Simulation summary

r2SCAN gives YTlK2O4 in No. 10 a field gradient Vzz (Tl) of 10.9 ×10²¹ V/m², a field gradient's asymmetry (Tl) of 0.40, a field gradient Vzz (Y) of 6.69 ×10²¹ V/m² and a field gradient's asymmetry (Y) of 0.71. r2SCAN+U predicts that RuCr2MnO8 in No. 65 has a field gradient Vzz (Mn) of -4.03 ×10²¹ V/m², a field gradient's asymmetry (Mn) of 0.30, a quadrupole coupling size (Mn) of 32.1 MHz, a highest NQR line (Mn) of 9.47 MHz, a field gradient Vzz (Cr) of -4.28 ×10²¹ V/m² and a field gradient's asymmetry (Cr) of 0.95. r2SCAN gives BaCu3 in Pmmn a field gradient Vzz (Ba) of -13.1 ×10²¹ V/m², a field gradient's asymmetry (Ba) of 0.25, a quadrupole coupling size (Ba) of 74.5 MHz and a highest NQR line (Ba) of 37.7 MHz. r2SCAN+U gives WPaFe2O8 in No. 119 a field gradient Vzz (W) of 19.5 ×10²¹ V/m² and a field gradient's asymmetry (W) of 0.04. r2SCAN gives LaCm3O4Cl4 in No. 38 a field gradient Vzz (La) of 3.12 ×10²¹ V/m², a field gradient's asymmetry (La) of 0.09, a quadrupole coupling size (La) of 15.5 MHz and a highest NQR line (La) of 3.32 MHz. r2SCAN predicts that FeLa2Si3 in No. 69 has a field gradient Vzz (Fe) of 9.57 ×10²¹ V/m² and a field gradient's asymmetry (Fe) of 0.35. r2SCAN predicts that Rb3(O2)F2 in Immm has a field gradient Vzz (O) of -25.0 ×10²¹ V/m², a field gradient's asymmetry (O) of 0.84, a quadrupole coupling size (O) of 15.5 MHz, a highest NQR line (O) of 4.20 MHz, a field gradient Vzz (F) of -0.10 ×10²¹ V/m² and a field gradient's asymmetry (F) of 0.66. r2SCAN+rVV10 predicts that Ba2MgCl6 in P21/c has a field gradient Vzz (Ba) of 3.53 ×10²¹ V/m², a field gradient's asymmetry (Ba) of 0.93, a quadrupole coupling size (Ba) of 20.2 MHz, a highest NQR line (Ba) of 11.4 MHz, a field gradient Vzz (Mg) of 0.70 ×10²¹ V/m² and a field gradient's asymmetry (Mg) of 0.77. r2SCAN predicts that La4Rh12B3As in Im-3m has a field gradient Vzz (La) of -0.55 ×10²¹ V/m², a field gradient's asymmetry (La) of 0.00, a quadrupole coupling size (La) of 2.75 MHz, a highest NQR line (La) of 0.588 MHz, a field gradient Vzz (B) of -0.50 ×10²¹ V/m² and a field gradient's asymmetry (B) of 0.00. r2SCAN gives Ru2YGeSi in No. 107 a field gradient Vzz (Ge) of 4.51 ×10²¹ V/m², a field gradient's asymmetry (Ge) of 0.00, a quadrupole coupling size (Ge) of 21.4 MHz, a highest NQR line (Ge) of 3.57 MHz, a field gradient Vzz (Si) of 3.34 ×10²¹ V/m² and a field gradient's asymmetry (Si) of 0.00. r2SCAN+rVV10 predicts that C14H14Mn2N2O16P2 in P-1 has a field gradient Vzz (N) of -2.52 ×10²¹ V/m², a field gradient's asymmetry (N) of 0.56, a quadrupole coupling size (N) of 1.24 MHz, a highest NQR line (N) of 1.11 MHz, a field gradient Vzz (Mn) of 2.39 ×10²¹ V/m² and a field gradient's asymmetry (Mn) of 0.61. r2SCAN predicts that Ga2Pd2Sm in No. 139 has a field gradient Vzz (Pd) of -1.07 ×10²¹ V/m², a field gradient's asymmetry (Pd) of 0.00, a quadrupole coupling size (Pd) of 17.1 MHz, a highest NQR line (Pd) of 5.13 MHz, a field gradient Vzz (Ga) of 0.79 ×10²¹ V/m² and a field gradient's asymmetry (Ga) of 0.00. r2SCAN predicts that Al2Ni21B6 in No. 225 has a field gradient Vzz (Al) of 0.00 ×10²¹ V/m², a field gradient Vzz (B) of 0.24 ×10²¹ V/m², a field gradient's asymmetry (B) of 0.00, a quadrupole coupling size (B) of 0.234 MHz and a highest NQR line (B) of 0.117 MHz. r2SCAN predicts that BaSrAl2 in Amm2 has a field gradient Vzz (Ba) of -2.92 ×10²¹ V/m², a field gradient's asymmetry (Ba) of 0.75, a quadrupole coupling size (Ba) of 16.6 MHz, a highest NQR line (Ba) of 9.07 MHz, a field gradient Vzz (Sr) of 1.62 ×10²¹ V/m² and a field gradient's asymmetry (Sr) of 0.03. r2SCAN gives AcCoIO6 in P312 a field gradient Vzz (Co) of 11.0 ×10²¹ V/m², a field gradient's asymmetry (Co) of 0.29, a quadrupole coupling size (Co) of 112 MHz, a highest NQR line (Co) of 23.8 MHz, a field gradient Vzz (Ac) of -25.0 ×10²¹ V/m² and a field gradient's asymmetry (Ac) of 0.05. r2SCAN+rVV10 predicts that RuFrCl6 in No. 166 has a field gradient Vzz (Cl) of 18.7 ×10²¹ V/m², a field gradient's asymmetry (Cl) of 0.02, a quadrupole coupling size (Cl) of 36.9 MHz and a highest NQR line (Cl) of 18.5 MHz. r2SCAN gives Sr(BrO3)2·H2O in No. 15 a field gradient Vzz (Sr) of 6.10 ×10²¹ V/m², a field gradient's asymmetry (Sr) of 0.43, a quadrupole coupling size (Sr) of 45.0 MHz, a highest NQR line (Sr) of 7.38 MHz, a field gradient Vzz (H) of 3.83 ×10²¹ V/m² and a field gradient's asymmetry (H) of 0.12. r2SCAN+U gives Ta2Ga2Cu3CaO12 in No. 201 a field gradient Vzz (Ca) of 0.00 ×10²¹ V/m², a field gradient Vzz (Cu) of -11.0 ×10²¹ V/m², a field gradient's asymmetry (Cu) of 0.17, a quadrupole coupling size (Cu) of 58.8 MHz, a highest NQR line (Cu) of 29.5 MHz and a field gradient Vzz (Ga) of -0.49 ×10²¹ V/m². r2SCAN predicts that Pt4PdB in No. 15 has a field gradient Vzz (Pd) of 0.68 ×10²¹ V/m², a field gradient's asymmetry (Pd) of 0.77, a quadrupole coupling size (Pd) of 10.8 MHz, a highest NQR line (Pd) of 2.97 MHz, a field gradient Vzz (B) of -0.46 ×10²¹ V/m² and a field gradient's asymmetry (B) of 0.08. r2SCAN+rVV10 predicts that CsHfS3 in C2/c has a field gradient Vzz (Cs) of 4.11 ×10²¹ V/m², a field gradient's asymmetry (Cs) of 0.54, a quadrupole coupling size (Cs) of 0.341 MHz and a highest NQR line (Cs) of 0.071 MHz. r2SCAN gives NbAmRa2O6 in No. 225 a field gradient Vzz (Ra) of -0.68 ×10²¹ V/m², a field gradient's asymmetry (Ra) of 0.00, a field gradient Vzz (Nb) of 3.48 ×10²¹ V/m², a field gradient's asymmetry (Nb) of 0.00, a quadrupole coupling size (Nb) of 26.9 MHz and a highest NQR line (Nb) of 4.49 MHz. r2SCAN+rVV10 predicts that C6H10F6N2Si in P2/c has a field gradient Vzz (N) of 3.05 ×10²¹ V/m², a field gradient's asymmetry (N) of 0.04, a quadrupole coupling size (N) of 1.51 MHz, a highest NQR line (N) of 1.15 MHz, a field gradient Vzz (Si) of 0.126 ×10²¹ V/m² and a field gradient's asymmetry (Si) of 0.17. r2SCAN gives CuPdY2 in No. 123 a field gradient Vzz (Y) of 0.20 ×10²¹ V/m², a field gradient's asymmetry (Y) of 0.00, a field gradient Vzz (Pd) of -1.67 ×10²¹ V/m², a field gradient's asymmetry (Pd) of 0.00, a quadrupole coupling size (Pd) of 26.7 MHz and a highest NQR line (Pd) of 8.02 MHz. r2SCAN predicts that RhScGe in No. 129 has a field gradient Vzz (Ge) of -5.43 ×10²¹ V/m², a field gradient's asymmetry (Ge) of 0.00, a quadrupole coupling size (Ge) of 25.8 MHz and a highest NQR line (Ge) of 4.29 MHz.